Computed values

PBEsol predicts that FeCoNi$_{2}$ in Cm has a unit-cell parameter a of 4.252 Å, a b-axis length of 2.454 Å, a c of 8.215 Å, a density of 9.131 g cm⁻³, an average nearest-neighbour interatomic distance of 2.447 Å and an average distance between Fe and its 12 nearest neighbours of 2.468 Å. PBE+D3(BJ) predicts that a neutral Al vacancy (next to 4 P) in Al2GaP2As in P3m1 (24-atom cell) (remark: doubtful: the moment doesn't fit the electron count, so bands are partly filled on this k-mesh) has a computed largest spacing between adjacent energy levels near the Fermi level of 1.106 eV and a computed highest occupied to lowest unoccupied eigenvalue gap of 0.000 eV. LDA predicts that a neutral Se vacancy defect (Vac$_{Se}$) (site 2 of 3) in a sheet of Bi$_{2}$Sb$_{2}$Se$_{3}$Te$_{3}$ (20-atom cell) has a computed largest spacing between adjacent energy levels near the Fermi level of 0.425 eV and a computed highest occupied to lowest unoccupied eigenvalue gap of 0.425 eV. LDA gives neutral antisite Zn on the Mg sublattice (Zn$_{Mg}$) (site 1 of 2) in Mg$_{3}$Zn$_{2}$O$_{5}$ in R$\bar{3}$m (40-atom cell) a computed largest spacing between adjacent energy levels near the Fermi level of 2.564 eV and a computed highest occupied to lowest unoccupied eigenvalue gap of 2.564 eV. TPSS predicts that TiMo in Pm-3m has a density of states within about 0.4 eV of the Fermi energy of 1.518 states/eV per atom. rev-vdW-DF2 gives a 2D sheet of SnGe$_{3}$SSe$_{3}$ in R3m (2 layers) an average nearest-neighbour interatomic distance of 2.644 Å, a thickness d from the bottommost to the topmost atom of 27.17 Å and a mean interlayer distance of 14.62 Å. PBEsol gives the (11$\bar{2}$0) Cr$_{2}$SbTe surface in P$\bar{6}$m2 (4.0 Å film) an average nearest-neighbour interatomic distance of 2.662 Å, a film thickness measured between the outermost atomic centers of 2.833 Å and a closest atom–atom distance of 2.659 Å. When ThAl3 (P63/mmc) is measured, a = 6.5 Å (Ni3Sn type) and the density is 6.141 g/cm³ (X-ray density). r2SCAN predicts that ThAl3 in P63/mmc has a unit-cell parameter a of 6.542 Å, a c of 4.578 Å, a density of 6.125 g cm⁻³, an average nearest-neighbour interatomic distance of 2.845 Å and an average distance between Th and its 12 nearest neighbours of 3.229 Å. PBEsol gives MgHgZn$_{3}$S$_{5}$ in R3m a unit-cell parameter a of 3.885 Å, a c of 48.11 Å, a density of 4.605 g cm⁻³, an average nearest-neighbour interatomic distance of 2.350 Å and a closest atom–atom distance of 2.305 Å. PBE+D3(BJ) predicts that the (11$\bar{2}$0) InGa$_{2}$PAs$_{2}$ surface in P3m1 (6.1 Å film) has an EA of 4.70 eV. r2SCAN gives a sheet of Ge2Sb2Se5 in P-3m1 (1 layer) an EA of 4.54 eV. PBE+D3(BJ) predicts that Sb substituting for Te in PtSeTe in P3m1 (1 in 9) has a density of states within about 0.4 eV of the Fermi energy of 0.307 states/eV per atom.